Calculated properties

Crystal & Space group & System & Method & Remark & Result \\
\hline
W(001)/orthorhombic Hf0.5Zr0.5O2/W(001) stack & - & O atom (bonded to 1 Hf at 1.98 Å and 1 Zr at 1.99 Å with an angle of 153°; 2.8 Å from the defect's centre; 4.2 Å into the orthorhombic Hf0.5Zr0.5O2 from the electrode's outer plane that the polarization points away from) at N on O's site (1.8 Å into the orthorhombic Hf0.5Zr0.5O2 from the electrode's outer plane that the polarization points away from) in a stack & r2SCAN ΔSCF & atoms' shifts narrowly missed their lab check; one small model of the interface & core-level O 1s binding-energy shift (relative to the same atom without the defect) 0.32 eV \\
reaction TaI5(g) + SiHCl3(g) → Ta(SiCl3)I4(g) + HI(g) & - & - & ωB97X-D3(BJ) & an atom bridges the metal and another atom in the product & Ta-Si distance (new bond in the first product) 2.57 Å; Ta-Si Mayer bond order (new bond in the first product) 0.86; Hirshfeld charge on the Ta in the first product 0.27 e \\
B in place of Ga paired with Sc in place of Ga at the 180° domain wall on (21-30) in wurtzite GaN & - & an IDB* with a kink every 2½ cells, whose step moves those kinks, charge 0, defect at (0.333, 0.667, 0) and (-0.667, -0.333, 0) of the non-polar parent's cell, one defect per 87 Å² of wall & r2SCAN+rVV10 & not checked against measurements & binding energy to the wall (positive if they attract) 0.330 eV; size of its energy difference between the two domains 0.000 eV \\
oxygen interstitial close to the amorphous HfO2/amorphous Al2O3 interface & - & 4.4 Å into the amorphous HfO2 from interface 2, bonded to 1 Hf + 2 O at charge +2, bonded to 3 Hf at charge -2 & TASK & one site in one model; not converged with the cell's size; the same calculation in HSE06 missed its lab check & effective correlation energy U (charge 0) 0.99 eV; effective correlation energy U (charge -1) -0.90 eV \\
reactant complex (RC) for IrCl3 + HN(CH3)2 → Ir(N(CH3)2)Cl2 + HCl (protolysis, gas phase) & - & triplet & ωB97X-D3(BJ) & - & H-Cl distance (bond that the reaction forms) 2.51 Å; H-Cl Mayer bond order (bond that the reaction forms) 0.04 \\
a-GaZnO (Ga:Zn = 1:2) & - & O atom (bonded to 1 Ga and 2 Zn; 3.03 Å from the defect) at interstitial H (charge -1; as H on metal; nearest metals Ga at 1.6 Å, Ga at 2.4 Å, Zn at 3.0 Å, Zn at 3.2 Å and Zn at 3.3 Å) & DFT (r2SCAN) & not checked against measurements; a learned potential made the glass; usually not the lowest form at this charge; includes a lasting rearrangement of the glass; without the cell's charged background, about 0.2 eV higher per unit of positive charge; with the core hole its sign may differ & initial-state O 1s binding-energy shift (relative to its element's mean in the defect-free film) -0.02 eV; initial-state O 1s binding-energy shift (relative to the same atom without the defect) -0.04 eV \\
β-Si3N4(0001) with 6.0 NH2 and 6.0 NH per nm² & - & etch step (*N)2(*NH)SiH + HF(g) → (*N)2SiHF···*NH2 (HF adding across the Si-N back bond (to *NH)), 1.50 nm² cell & transition-state theory on RPBE//r2SCAN+rVV10 & r2SCAN+rVV10 missed its lab check on barriers; a higher saddle may lie on the way & log10 of the rate constant of crossing the barrier in s⁻¹ (from the adsorbed state, 25 °C) -8.4; log10 of the rate constant of crossing the barrier in s⁻¹ (from the adsorbed state, 250 °C) 0.7; log10 of the rate constant of crossing the barrier in s⁻¹ (from the adsorbed state, 600 °C) 5.5 \\
an extra Mn atom in amorphous HfO2 & - & charge +4, mean over cells' lowest sites & DFT (r2SCAN) & this method missed its lab check; a learned potential made the glass & distance from Mn to its nearest atom 1.82 Å \\
gas-phase dissociative electron attachment e⁻ + Ti(vinyl)(NMe2)3 → Ti(NMe2)3⁻ + C2H3 & - & - & r2SCAN-D4//ωB97X-D3(BJ) & not checked against measurements; a ground state's spin is unsure & thermochemical threshold energy at 0 K 3.09 eV \\
Al7BN8 & Cm & interstitial Pd, an ordered alloy & r2SCAN with HSE06 band edges & a lower state may be missing; less sure for a partly filled d or f shell; the host's gap may be too narrow & transition level above valence band (+2/+1) 0.91 eV; transition level below conduction band (+2/+1) 4.18 eV; transition level above valence band (+1/0) 1.68 eV; transition level below conduction band (+1/0) 3.41 eV \\
ZnF2(101) & - & reaction Zn* + 2 F* + 2 Hhfac(g) → Zn vacancy + Zn(hfac)2(g) + 2 HF(g) at a top Zn atom (originally bonded to 5 F), 1.32 nm² cell & HSE06-D3(BJ)//r2SCAN+rVV10 & r2SCAN+rVV10 missed its lab check on which materials etch; a structure isn't fully relaxed & overall reaction energy per atom removed 2.18 eV \\
α-aluminum oxide & - & nearest-neighbor Y(Al)–Hf(Al) pair, charge 0, spin 1/2, about C3 symmetry, nucleus: Hf with 6 O at 2.04 to 2.14 Å, part of the defect and with the most spin & hybrid DFT (HSE06) & hardly checked against measurements for such a metal; the orbital term is left out, and may be large; the isotropic part lacks core polarization & principal ¹⁷⁷Hf hyperfine value (smallest in size) 25.0 MHz; principal ¹⁷⁷Hf hyperfine value (middle in size) 25.0 MHz; principal ¹⁷⁷Hf hyperfine value (largest in size) 49.6 MHz \\
wurtzite ZnO & P63mc & Os on Zn's site, charge +3, spin 1/2, about Cs symmetry, nucleus: O with 3 Zn at 1.97 to 2.00 Å and 1 Os at 2.07 Å, 2.07 Å from the atom with the most spin & PBEsol on HSE06 geometries & - & isotropic ¹⁷O hyperfine coupling a 1.63 MHz; axial ¹⁷O hyperfine coupling b (A∥ = a + 2b) -2.27 MHz; quadrupole coupling eQVzz/h of ¹⁷O -1.91 MHz; net spin on the atom (in its Voronoi cell) 0.017 electrons \\
antipolar orthorhombic (Pbca) HfO2 with Se on 1.56% of the anion sites & - & stress-free, Hf32O63Se cell & DFT (PBEsol) & not checked against measurements & energy relative to the polar Pca21 phase -18.5 meV per formula unit \\
H-covered Ru(0001) (θ = 1 ML, fcc sites) & - & C atom (in a molecule with no bond to the surface; bonded to N and 2 C) of intact adsorbed aniline, coverage 0.99 per nm² & PBEsol ΔSCF on r2SCAN+rVV10 geometries & its lab check passed, but had no case like this; a charge-transfer final state, so the main line may lie higher & core-level C 1s binding energy (from the Fermi level, calibrated to one measured line) 285.29 eV \\
AlN(0001) with 3/4 ML of F (1 ML = one per top-layer Al atom) & - & Cl atom (bonded to Al, and to Al of the surface; Cl-Al 2.56 Å, Cl-surface Al 2.21 Å) of intact adsorbed AlCl3, coverage 1.00 per nm² & PBEsol ΔSCF on r2SCAN+rVV10 geometries & not checked against measurements; the slab has an unscreened polarization field; partly dissociated, with a bond stretched by over 18%; at best metastable, as a reacted form is lower; a bond of the surface opens & core-level Cl 2p3/2 binding-energy shift (relative to Cl bonded to Al in gaseous AlCl3) -1.14 eV \\